Simulation summary

a mean-field microkinetic model on optB88-vdW//rev-vdW-DF2 (worse than guessing on published processes) predicts that thermal ALD of iridium on the Ir(111) surface with (methylcyclopentadienyl)(1,5-cyclooctadiene)iridium(I), NH$_{3}$ and H$_{2}$ dosed in that order (doses: 10 Pa for 2 s then 100 Pa for 10 s then 100 Pa for 10 s, with 5 s purges, cod: 1,5-cyclooctadiene) (remark: this model missed its lab check; the model has no sink for the precursor's carbon, so any that stays limits growth; near this end, the cycles swing, perhaps falsely, and their mean is taken) has a T$_{min}$ of the ALD window (scan range 50–400 °C) of 400 °C. transition-state theory on HSE06-D3(BJ)//r²SCAN+rVV10 gives the reaction [C2H3O2]* + Hf(MeCp)2Me(OMe) → Me* + [C2H3O2]Hf(MeCp)2(OMe)* (Hf(MeCp)2Me(OMe) = methoxo(methyl)bis(methylcyclopentadienyl)hafnium) at a full inhibitor layer of acetic acid (bound by AcOH + OH* → C2H3O2* + H2O; 6.7 per nm²), less one molecule per cell, on amorphous HfO2 with 6.7 OH per nm² (1.19 nm² cell, gas at 10 Pa) (remark: not checked against measurements; one patch of a glass that a learned potential made; the product can fall back, so it assumes a further step that takes 1 s; with estimated vibrations) a base-10 logarithm of the per-site net rate in s⁻¹ at 150 °C, assuming no competing reactions of -24.1, a base-10 logarithm of the per-site net rate in s⁻¹ at 250 °C, assuming no competing reactions of -22.8 and a base-10 logarithm of the per-site net rate in s⁻¹ at 350 °C, assuming no competing reactions of -21.9. rev-vdW-DF2 predicts that Sn in place of one Si atom in the top plane of the Ru/Si-terminated CsCl-type RuSi(110) surface (remark: this method missed its lab check on pure metals) has an impurity formation energy E$_{form}$ for Sn in place of Si, relative to the elemental solids α-Sn and Si of -0.30 eV and an energy of the impurity at this site relative to the same kind of site 4.2 Å deep (negative means more stable here) of -2.48 eV. ωB97M-V/C-PCM//B3LYP-D4 predicts that breaking of the Zr–O bond in the ZrO$_{2}$ model compound Zr(OH)$_{3}$-OZr(OH)$_{3}$ by the HO$_{2}$⁻ ion (its O–O bond remaining unbroken) under aqueous conditions (3 further explicit waters, etchant at 1 mol/L, a path on which the metal first binds the new group) (remark: this method missed its lab check; the metal has fewer neighbors than in many solids, so may react far more easily than its film; the metal may hold too few waters; ωB97M-V's barriers on metals are below measured ones; forms with a further bridge, which can be much lower, were left out) has an overall free-energy barrier ΔG‡ (25 °C, largest climb from the reactants or any earlier minimum) of 62.0 kJ/mol and a log10 of the per-bond transition state theory rate in s⁻¹ at 25 °C in 1 M etchant of 1.9. ωB97M-V//ωB97X-D3(BJ) gives the gas-phase dissociation CH3CO⁻ → CO + CH3⁻ (parent molecule: acetyl radical) (remark: not checked against measurements) a D(0 K) of 0.79 eV. r²SCAN on PBEsol geometries gives Ta lattice sites left vacant at random in TaC (space group Fm$\bar{3}$m) (2.9 per 100 lattice sites, or 6% of the Ta sites) an approximate Ta share of the projected DOS at the Fermi level of 81 % and an approximate C share of the projected DOS at the Fermi level of 19 %. r2SCAN gives $\mathrm{C_{Al}}$–$\mathrm{V_{O}}$ in α-Al$_{2}$O$_{3}$ (charge +3, C1 symmetry, atom: the defect's C, with 3 O as neighbours) an Einstein wavenumber ν̃_E in the stiffest direction with the remaining atoms held fixed of 1294 cm⁻¹, a second-highest vibrational wavenumber from the single-atom partial Hessian (all other atoms frozen) of 1259 cm⁻¹ and a lowest vibrational wavenumber from the single-atom partial Hessian (all other atoms frozen) of 712 cm⁻¹. a collision-limit estimate on r²SCAN-D4//PBE0-D3(BJ) gives the gas-phase reaction Rh(acac)(chd) → Rh(chd) + acac (acac: acetylacetonato, chd: 1,3-cyclohexadiene) (remark: not checked against measurements; a structure keeps a stray imaginary mode) a log10 of an upper bound on the high-pressure rate constant in s⁻¹ at 200 °C of -28.7, a log10 of an upper bound on the high-pressure rate constant in s⁻¹ at 300 °C of -19.9 and a log10 of an upper bound on the high-pressure rate constant in s⁻¹ at 400 °C of -13.8. LAK + Landauer transport predicts that the Ni-decorated Σ3(112)/[1$\bar{1}$0] STGB in fcc-Cu (substituting for Cu, 3.19 solute atoms per nm²) (remark: the same calculation in r2SCAN missed its lab check on pure metals' clean boundaries; the solute hardly binds there; the solute's site lies off the boundary plane; may not be converged) has an increase in resistance-area product over the clean boundary of 0.035 fΩ m², an area-normalized resistance of 0.145 fΩ m², an average electron reflection coefficient of 14.0 % and a Landauer conductance per unit area of 0.9681 ×10¹⁵ S/m². PBEsol predicts that wurtzite AlN with Sc on 16.7% of the cation sites ((0001) film at +2% biaxial strain, one quasi-random Al40Sc8N48 cell, uniform polarization reversal through the layered hexagonal structure) (remark: the same calculation in r2SCAN+rVV10 missed its lab check; real films switch at far lower fields) has an intrinsic coercive field for forward switching, from the steepest slope of the energy path of 18.0 MV/cm and an intrinsic E$_{c}$ from the steepest slope of the path (backward) of 18.0 MV/cm. rev-vdW-DF2//r²SCAN+rVV10 predicts that InMe3 adsorbed on bare α-MoO3(010) (coverage 0.77 per nm², reacted: split into InC2H6 (on O) and CH3 (on O), 1 In-C bond opened) (remark: not checked against measurements; electrons probably enter the slab's conduction band, so it's sensitive to the cell and method; other products may be lower) has a ΔE$_{ads}$, reactive, from the gas phase (exothermic < 0) of -1.92 eV. ωB97M-V//ωB97X-D3(BJ) predicts that the gas-phase dissociation Ir(iPr-amd)(CO) → Ir(CO) + iPr-amd (iPr-amd: N,N'-diisopropylacetamidinato) (remark: not checked against measurements) has a ΔE$_{diss}$(0 K) of 3.60 eV. PBEsol predicts that a 6-atom Ni cluster on monolayer MoSe2 (lowest form found, unreacted with the surface) (remark: the same calculation in r2SCAN+rVV10 missed its lab check; rests on an intact structure that is metastable against reacting with the surface) has a detachment energy of one atom to an isolated adatom of 0.13 eV, a fragmentation energy, N → 4 + 2 atoms, both fragments adsorbed of 0.26 eV and a fragmentation energy, N → 3 + 3 atoms, both fragments adsorbed of 0.17 eV. PBEsol ΔSCF on r²SCAN+rVV10 geometries predicts that a Cl atom (in Cl2MoO; bonded to Mo; Cl-Mo 2.23 Å) of reacted MoOCl4 (split into Cl2MoO (on Si) and 2 × Cl (on Si)) on adsorbate-free Si(100) with buckled Si-Si dimers in a p(2×2) arrangement (coverage 0.85 per nm²) (remark: its lab check passed, but had no case like this; other products may be lower; less sure, as electrons probably drifted into a level that the hole pulls down) has a Cl 2p3/2 binding energy (referenced to the vacuum level of the adsorbate-free surface, calibrated to one measured line) of 203.97 eV. r2SCAN gives the Σ9 (110) twist grain boundary in fcc Rh (remark: not checked against measurements) a separation energy per unit area with respect to the crystal's relaxed free surfaces of 3.53 J/m^2 and a work of separation of the perfect crystal along the grain boundary planes of 5.21 J/m^2. rev-vdW-DF2 gives the reaction Mo((CH3)3CN)2(N(CH3)2)2* + H* → Mo((CH3)3CN)2(N(CH3)2)* + HN(CH3)2* on Mo(110) (remark: this method puts whole depositions too far uphill) a Δ$_{r}$E for separately adsorbed species of -0.30 eV.